First-principles data

Formula  Symmetry  System  Method  Result
V2Sn2S5Se3  Cm  sheet, 2 layers  rVV10  density of states within about 0.2 eV of the Fermi energy 0.472 states/eV per atom; spin polarization ratio near the Fermi energy 45.19 %; largest local magnetic moment (spin contribution) 1.145 μ_B
(11-20) Ag5Cu2 surface  #166  5.6 Å thick  AM05  density of states within about 0.2 eV of the Fermi energy 0.344 states/eV per atom
CoCu2Al3  P3m1  (11-20) surface, 8.2 Å film  DFT-LDA  density of states within about 0.2 eV of the Fermi energy 0.629 states/eV per atom; spin polarization ratio near the Fermi energy -22.08 %; largest local magnetic moment (spin contribution) 0.928 μ_B
(100) Mg4Ag3 surface  #139  8.3 Å thick  HISS  density of states within about 0.2 eV of the Fermi energy 0.297 states/eV per atom
(0001) Pt3Al2 surface  #194  13.0 Å thick  HSE06 hybrid DFT  density of states within about 0.2 eV of the Fermi energy 0.265 states/eV per atom
PdHg  #198  -  HSE06 hybrid DFT  density of states within about 0.2 eV of the Fermi energy 0.331 states/eV per atom
(100) CoNi5 surface  #65  10.4 Å thick  r2SCAN meta-GGA  density of states within about 0.2 eV of the Fermi energy 0.985 states/eV per atom; spin polarization ratio near the Fermi energy -76.24 %; largest local magnetic moment (spin contribution) 2.129 μ_B
(100) NbWMo4 surface  #35  4.7 Å thick  r2SCAN meta-GGA  density of states within about 0.2 eV of the Fermi energy 1.009 states/eV per atom
Co2AsTe2  #194  -  DFT-LDA  density of states within about 0.2 eV of the Fermi energy 0.530 states/eV per atom
(100) Pd4AuSn surface  #12  8.4 Å thick  DFT (PBEsol)  density of states within about 0.2 eV of the Fermi energy 0.454 states/eV per atom
BaRh2Sb  R-3m  (11-20) surface, 9.0 Å film  DFT (PBEsol)  density of states within about 0.2 eV of the Fermi energy 0.535 states/eV per atom
(10-10) Hf3Au2CuAl3 surface  #189  17.5 Å thick  optPBE-vdW  density of states within about 0.2 eV of the Fermi energy 0.545 states/eV per atom
Ni8Sb  #139  -  MVS  density of states within about 0.2 eV of the Fermi energy 1.305 states/eV per atom; spin polarization ratio near the Fermi energy -73.83 %; largest local magnetic moment (spin contribution) 0.606 μ_B
(100) GeSiCSn surface  #25  12.6 Å thick  r2SCAN meta-GGA  density of states within about 0.2 eV of the Fermi energy 0.129 states/eV per atom
(100) H2V2O5 surface  #12  17.9 Å thick  GAM  density of states within about 0.2 eV of the Fermi energy 0.409 states/eV per atom; spin polarization ratio near the Fermi energy 100 %; largest local magnetic moment (spin contribution) 1.317 μ_B
(010) MnIr5 surface  #65  22.7 Å thick  rMS-RPBEl  density of states within about 0.2 eV of the Fermi energy 0.939 states/eV per atom; spin polarization ratio near the Fermi energy 24.20 %; largest local magnetic moment (spin contribution) 2.793 μ_B
Ni8N  Fm-3m  -  DFT (PBEsol)  density of states within about 0.2 eV of the Fermi energy 1.371 states/eV per atom; spin polarization ratio near the Fermi energy -41.99 %; G_Hill 77.57 GPa; VRH-averaged elastic modulus E 209.2 GPa; elastic stiffness c11 310.7 GPa; elastic stiffness c12 190.4 GPa
(111) Nb2Ru6B surface  #225  18.2 Å thick  r2SCAN+D3(BJ)-ATM  density of states within about 0.2 eV of the Fermi energy 0.817 states/eV per atom
CoPt2O6  #162  -  r2SCAN meta-GGA  density of states within about 0.2 eV of the Fermi energy 0.326 states/eV per atom; spin polarization ratio near the Fermi energy -88.73 %; largest local magnetic moment (spin contribution) 2.909 μ_B
(110) Heusler UNi2In surface  -  9.0 Å thick  DFT-LDA  density of states within about 0.2 eV of the Fermi energy 1.946 states/eV per atom; spin polarization ratio near the Fermi energy 53.90 %; largest local magnetic moment (spin contribution) 1.768 μ_B
Hf6Sb2As  #189  -  r2SCAN+SOC  density of states within about 0.2 eV of the Fermi energy 0.768 states/eV per atom
Sc2CuS  -  slab cut parallel to the (110) plane, around 10 Å in thickness, indices relative to the ordered structure's axes, outermost Sc exchanged for Y  r2SCAN meta-GGA  density of states within about 0.2 eV of the Fermi energy 0.703 states/eV per atom
Mg4Rh5Ge  P4/mmm  -  vdW-DF3-opt2  density of states within about 0.2 eV of the Fermi energy 0.460 states/eV per atom
(100) HfZrZn4 surface  #71  6.4 Å thick  HSE06 hybrid DFT  density of states within about 0.2 eV of the Fermi energy 0.737 states/eV per atom